Computed values

Within r2SCAN meta-GGA, the (21-31) surface of Sc3Ni2Al4 (P-6) (no spin) is found to have a surface energy of 1.76 J/m2.
Within r2SCAN+rVV10, the (20$\bar{2}$1) hexagonal Sc$_2$SbTe surface (No. 194) is found to have a surface energy of 0.96 J/m2.
Within r2SCAN meta-GGA, the (20$\bar{2}$1) hexagonal CeRh$_3$B$_2$ surface (No. 191) is found to have a surface energy of 1.84 J/m2.
Within r2SCAN meta-GGA, the (110) orthorhombic Ra$_2$Y$_2$O$_5$ surface (No. 55) is found to have a surface energy of 0.73 J/m2.
Within r2SCAN meta-GGA, the (001) orthorhombic Ti$_3$W$_2$O$_{12}$ surface (No. 60) is found to have a surface energy of 0.52 J/m2.
Within r2SCAN meta-GGA, the (100) tetragonal CdZnSn$_2$As$_4$ surface (No. 82) is found to have a surface energy of 0.79 J/m2.
the (001) CaFe2O4-type strontium yttrium oxide surface was studied in r2SCAN+rVV10, where its surface energy equals 1.18 J/m2.
the (010) orthorhombic YAlS$_3$ surface (No. 40) was studied in r2SCAN+rVV10, where its surface energy equals 0.09 J/m2.
The (110) surface of ZnHfN2 (Pna21) was studied in r2SCAN meta-GGA (remark: may be polar), where its surface energy equals 1.80 J/m2.
the (010) olivine-type CaYGaO$_4$ surface (No. 62) was studied in r2SCAN meta-GGA, where its surface energy equals 1.34 J/m2.
A (010) slab of orthorhombic LaO(O$_2$) (No. 63) was studied in r2SCAN meta-GGA, where its surface energy equals 0.32 J/m2.
Within r2SCAN+rVV10, the (30-1) surface of Y3BiS6 (P21/m) is found to have a surface energy of 0.68 J/m2.
Within r2SCAN meta-GGA, the (010) orthorhombic Pt$_5$In$_2$ surface (No. 66) is found to have a surface energy of 1.40 J/m2.
the (101) monoclinic Hf$_5$TiN$_5$ surface (No. 12) was studied in r2SCAN meta-GGA, where its surface energy equals 1.68 J/m2.
the (0001) hexagonal Sc$_5$Pb$_3$ surface (No. 193) was studied in r2SCAN meta-GGA, where its surface energy equals 0.99 J/m2.
Within r2SCAN+rVV10, the (110) surface of Ni2C6P2O9 (P-43m) (no spin) is found to have a surface energy of 0.08 J/m2.
Within GGA-PBEsol, the (10-17) surface of HfNi6Si4 (R-3m) (no spin) is found to have a surface energy of 2.05 J/m2.
the (110) tetragonal LiTi$_4$N$_4$ surface (No. 87) was studied in r2SCAN meta-GGA, where its surface energy equals 1.70 J/m2.
the (100) cubic Hf$_4$BN$_3$ surface (No. 221) was studied in r2SCAN+rVV10, where its surface energy equals 1.97 J/m2.
the (210) E-phase TiNiSi surface (NM calculation) was studied in r2SCAN meta-GGA, where its surface energy equals 2.25 J/m2.
Within r2SCAN+rVV10, the (304) monoclinic PSe surface (No. 14) is found to have a surface energy of 0.15 J/m2.
Within r2SCAN+rVV10, the (001) monoclinic ordered NiGe$_{0.5}$Si$_{0.5}$ surface (No. 11) (NM calculation) is found to have a surface energy of 1.73 J/m2.
Within r2SCAN+rVV10, the (20$\bar{2}$1) trigonal Ti$_3$NiZn$_2$ surface (No. 164) is found to have a surface energy of 2.19 J/m2.
The (22-1) surface of Cs16Hg7BeI8Br24 (Cm) was studied in r2SCAN meta-GGA, where its surface energy equals 0.09 J/m2.
A (100) slab of orthorhombic TiO(SO$_4$) (titanyl sulfate) (No. 62) was studied in r2SCAN+rVV10, where its surface energy equals 0.58 J/m2.
The (123) surface of AgCuZnSnTe4 (I-4) was studied in r2SCAN meta-GGA, where its surface energy equals 0.37 J/m2.
the (100) cubic V$_6$OsSi surface (No. 200) was studied in r2SCAN meta-GGA, where its surface energy equals 2.75 J/m2.
The (111) surface of Pb3Si (P-4m2) was studied in r2SCAN+rVV10 (remark: perhaps lowered by a distortion), where its surface energy equals 0.34 J/m2.
Within r2SCAN+rVV10, the (101) orthorhombic Ti$_6$ON$_2$ surface (No. 58) is found to have a surface energy of 2.74 J/m2.
Within r2SCAN meta-GGA, the (103) orthorhombic Sc$_3$Sb$_2$Se surface (No. 71) is found to have a surface energy of 0.52 J/m2.
Within r2SCAN meta-GGA, the (001) triclinic Ba$_8$Cu$_8$O$_{19}$ surface (No. 1) is found to have a surface energy of 0.76 J/m2.
Within r2SCAN+rVV10, the (20$\bar{1}$) monoclinic ZnInGeAs$_3$ surface (No. 8) is found to have a surface energy of 0.81 J/m2.